{"compound": "Ti6N2O", "space_group": "P-31m", "method": "SevenNet-l3i5 (machine-learned potential)", "E_form [eV/atom]": -1.43}
{"compound": "Cd3SSe2", "space_group": "P3m1", "system": "V_{Cd}⁰ (site 6 of 6), 36 atoms per supercell, pure elements as reference", "method": "r2SCAN", "ΔEf [eV]": 3.84}